Computed values

formula & symmetry & system & functional & remark & result \\
\hline
Ir atom occupying an Ta site in amorphous Ta2N & - & mean over sites & r2SCAN meta-GGA & not checked against measurements; a learned potential made the glass & energy of substitution with Ir and Ta chemical potentials taken from the bulk elements 1.33 eV \\
Mo6SbS8 & R-3 & r2SCAN structure & DFT (PBEsol) & - & ballistic conductance per unit area across the (0001) plane 0.238 ×10¹⁵ S/m²; ballistic conductance per unit area across the (10-10) plane 0.133 ×10¹⁵ S/m²; ballistic conductance per unit area across the (11-20) plane 0.131 ×10¹⁵ S/m²; ballistic conductance per unit area across the (10-11) plane 0.173 ×10¹⁵ S/m² \\
SiHCl2_ads on rhodium (211) & - & - & rev-vdW-DF2 & this method missed its lab check; some starts fell apart, so it may be short-lived & formation energy E_f with respect to gaseous HCl, SiH4 and H2 -3.66 eV \\
diamond cubic elemental silicon & Fd-3m & chromium interstitial, charge +1, 5 unpaired electrons, no free-carrier scattering, 1e20 defects/cm³ & r²SCAN + T-matrix and Boltzmann transport & this method missed its lab check on dopants that give free carriers; leaves out scattering by the defect's spin or reorientation & average inverse relaxation time for phonon-defect scattering at 1 THz 0.11 ns⁻¹; average inverse relaxation time for phonon-defect scattering at 1.5 THz 0.73 ns⁻¹; average inverse relaxation time for phonon-defect scattering at 2 THz 3.5 ns⁻¹; average inverse relaxation time for phonon-defect scattering at 3 THz 100 ns⁻¹; average inverse relaxation time for phonon-defect scattering at 4 THz 110 ns⁻¹; average inverse relaxation time for phonon-defect scattering at 6 THz 130 ns⁻¹ \\
gallium(III) antimonide & F-43m & Al_Ga at the (111) intrinsic stacking fault, charge 0 & HSE06 on r²SCAN geometries & not checked against measurements & ΔE_seg (site adjacent to the fault plane, nearest position, negative = segregation favored) -0.011 eV \\
aqueous Ge–Si oxidation reaction between H2O2 and the Ge(SiH3)2F–SiH3 molecular cluster model of SiGe & - & 3 further explicit waters, etchant at 1 mol/L, multistep oxidation & B3LYP-D4/C-PCM & this method missed its lab check; ωB97M-V's barriers for Ge and SiGe are far above those from measured etch rates & Gibbs free energy at 25 °C of the upper point relative to the lower point (points taken from the ωB97M-V barrier) 101.6 kJ/mol \\
organosilicate glass (SiCOH) with two methyl groups to three Si (modelled as Si27C18O45H54) & - & one H2 molecule, at one cell's bottleneck, in a ring of 13 Si and 13 O atoms, centred 1.39 Å from the nearest atom of the undisturbed glass, closest contact H to H 2.20 Å & transition-state theory on r²SCAN+rVV10 & not checked against measurements; the glass is a bond-switching model; uncertain by an order of magnitude or more; a real film may be far more permeable & log10 of that cell's dilute-gas permeability in mol/(m s Pa) at 25 °C -15.5; log10 of that cell's dilute-gas permeability in mol/(m s Pa) at 200 °C -14.1; log10 of that cell's dilute-gas permeability in mol/(m s Pa) at 400 °C -13.4 \\
interstitial Mo in amorphous Ru50Ti50 & - & relaxed from the largest voids, mean over sites & r2SCAN meta-GGA & not checked against measurements; a learned potential made the glass & E_sol at the saddle point of the easiest hop, referenced to bulk Mo 2.14 eV \\